With r2SCAN, we obtain for Si substituting for As in FrK2As in Fm-3m (1 in 8) a ΔE_sub of 2.88 eV.

Calculations on substitutional Ga in indium (In) in #139 (substituted fraction x = 1/32) with LDA (remark: doubtful: it includes the strain energy of another functional's geometry) yield a ΔE_sub of 0.18 eV.

Calculations on substitutional Ta on the Ca site in CaPd₂Sb in #62 (substituted fraction x = 1/8) with OFR2 (remark: doubtful: it includes the strain energy of another functional's geometry) yield a ΔE_sub of 2.90 eV.

Calculations on Br substituting for Se in MgCd3SeTe3 in Amm2 (1 in 4) with AM05 (remark: doubtful: it includes the strain energy of another functional's geometry) yield a ΔE_sub of 0.71 eV.

With r2SCAN, we obtain for substitutional Si on the Al site (12-fold site) in Au₇Al₅ in #12 (substituted fraction x = 1/15) a ΔE_sub of 1.05 eV.

Calculations on As substituting for Ga in Nb2GaC MAX phase in P63/mmc (1 in 8) with r2SCAN (remark: doubtful) yield a ΔE_sub of 0.05 eV.

With PBEsol, we obtain for substitutional Ga on the In site in In₂SnO₅ in #63 (substituted fraction x = 1/8) a ΔE_sub of -0.40 eV.

Calculations on Co substituting for Zn in ZnTe in P6422 (1 in 12) with SevenNet-l3i5 (machine-learned potential) yield a ΔE_sub of 1.70 eV.

Calculations on Ge substituting for O in 2H-BaNiO3 in P63/mmc (1 in 18) with HSE06 (remark: doubtful: it includes the strain energy of another functional's geometry) yield a ΔE_sub of 1.37 eV.

With PET-OMat-S (machine-learned potential), we obtain for Se substituting for As (site 1 of 2) in Al3PAs2 in P63mc (1 in 16) a ΔE_sub of -0.12 eV.

With SOGGA, we obtain for W substituting for Nb in NbRu3Si2 in P4/mmm (1 in 4) (remark: doubtful: it includes the strain energy of another functional's geometry) a ΔE_sub of 0.44 eV.

With PET-OMat-S (machine-learned potential), we obtain for substitutional Ga on the Co site (next to 4 Al and 4 Hf) in HfCo₃Al₂ in #164 (substituted fraction x = 1/18) a ΔE_sub of 1.22 eV.

Calculations on substitutional Ru on the Rh site (next to 12 Rh) in TaRh₇ in #225 (substituted fraction x = 1/28) with HSE06 (remark: doubtful: it includes the strain energy of another functional's geometry) yield a ΔE_sub of -0.18 eV.

Calculations on substitutional Ga on the Bi site (site 1 of 2) in β-bismuth tantalate (substituted fraction x = 1/4) with r2SCAN yield a ΔE_sub of -0.79 eV.

With N12, we obtain for Sc substituting for V in alpha-V2O5 in Pmmn (1 in 8) (remark: doubtful: it includes the strain energy of another functional's geometry) a ΔE_sub of 2.07 eV.

Calculations on Br substituting for Cl in SrO6Cl2 in Fdd2 (1 in 8) with PBEsol yield a ΔE_sub of 0.36 eV.